First-principles data

crystal, system, functional, remark, result
a-InGaZnO4 (cooling rate 270 K/ps), "O atom (bonded to 2 Ga and 1 Zn; to 3 Ga and 1 Zn without the defect; 2.50 Å from the defect) at an O vacancy (charge 0; the missing O was bonded to 1 In, 1 Ga and 2 Zn; nearest metals In at 1.6 Å, Zn at 1.8 Å, Ga at 2.3 Å, Zn at 2.8 Å and Ga at 3.4 Å)", LAK on r²SCAN geometries, such values missed their lab check; a learned potential made the glass, ¹⁷O C_Q 3.20 MHz
amorphous In-Ga-Zn-O (In:Ga:Zn = 1:1:4), "O atom (bonded to 1 In and 2 Ga; 3.02 Å from the defect) at an O vacancy holding one H (charge +1; as H on metal; the missing O was bonded to 1 Ga and 2 Zn; nearest metals Zn at 1.9 Å, Ga at 1.9 Å, Zn at 2.3 Å, Zn at 3.5 Å and In at 3.6 Å)", LAK on r²SCAN geometries, such values missed their lab check; a learned potential made the glass, ¹⁷O C_Q 4.82 MHz
amorphous In-Ga-Zn-O (In:Ga:Zn = 4:1:1), "O atom (bonded to 2 In and 2 Ga; 3.85 Å from the defect) at an O vacancy (charge +2; the missing O was bonded to 4 In; nearest metals In at 2.3 Å, In at 2.3 Å, In at 2.5 Å, In at 2.6 Å and Ga at 3.7 Å)", LAK on r²SCAN geometries, "such values missed their lab check; a learned potential made the glass; the sign means little, as η is near 1", ¹⁷O C_Q -2.44 MHz
amorphous In-Ga-Zn-O (In:Ga:Zn = 2:2:1), "O atom (bonded to 1 In, 1 Ga and 1 Zn; 2.04 Å from the defect) at interstitial H (charge +1; as a hydroxyl; nearest metals Zn at 2.4 Å, Zn at 2.4 Å, In at 2.7 Å, In at 3.4 Å and Ga at 3.5 Å)", HSE06 on r²SCAN geometries, such values missed their lab check; a learned potential made the glass, ¹⁷O C_Q 4.96 MHz
amorphous In-Ga-Zn-O (In:Ga:Zn = 5:1:3), "O atom (bonded to 2 In and 1 Ga at 1.87 to 2.23 Å), defect-free, quenched sample 1", HSE06 on r²SCAN geometries, such values missed their lab check; a learned potential made the glass, ¹⁷O C_Q 3.83 MHz
non-crystalline In-Zn oxide of metal composition In:Zn = 1:3, "O atom (bonded to 1 In and 3 Zn; 3.91 Å from the defect) at interstitial H (charge -1; as H on metal; nearest metals Zn at 1.8 Å, Zn at 1.9 Å, In at 2.1 Å, Zn at 2.9 Å and Zn at 3.0 Å)", HSE06 on r²SCAN geometries, such values missed their lab check; a learned potential made the glass; usually not the lowest form at this charge, ¹⁷O C_Q 3.68 MHz
amorphous Ga2O3, "O atom (bonded to 3 Ga; 3.30 Å from the defect) at interstitial H (charge +1; as a hydroxyl; nearest metals Ga at 2.5 Å, Ga at 2.7 Å, Ga at 2.8 Å, Ga at 2.8 Å and Ga at 2.8 Å)", HSE06 on r²SCAN geometries, such values missed their lab check; a learned potential made the glass, ¹⁷O C_Q 4.21 MHz
amorphous In-Ga-Zn-O (In:Ga:Zn = 3:1:1), "O atom (bonded to 3 In and 1 Ga; 3.16 Å from the defect) at an O vacancy (charge 0; the missing O was bonded to 3 In and 1 Ga; nearest metals In at 1.7 Å, Ga at 1.7 Å, In at 2.6 Å, In at 2.8 Å and In at 3.5 Å)", r²SCAN, such values missed their lab check; a learned potential made the glass, ¹⁷O C_Q -3.97 MHz; asymmetry parameter η of the electric field gradient tensor 0.58